Simulation summary

When rhombohedral AlLaB₂O₆ (R3̄) is calculated with MACE-MPA-0 (machine-learned potential), the formation enthalpy is -3.07 eV per atom.
We ran r²SCAN on hexagonal intermetallic PtAu₄In (P6̄m2) (remark: doubtful: it includes the strain energy of another functional's geometry) and found that its formation enthalpy is -0.02 eV per atom.